Simulation summary

r2SCAN run on low-density amorphous structure of InGaZnO₄ at 5.24 grams per cubic centimetre, In atom (bonded to 6 O at 2.05 to 2.56 Å), defect-free, melt-quenched sample 5 (remark: such values missed their lab check, which had only other elements; a learned potential made the glass) finished: ¹¹⁵In quadrupole coupling C_Q (eQV_zz/h) = -250 MHz, asymmetry ηQ of the quadrupole coupling tensor = 0.52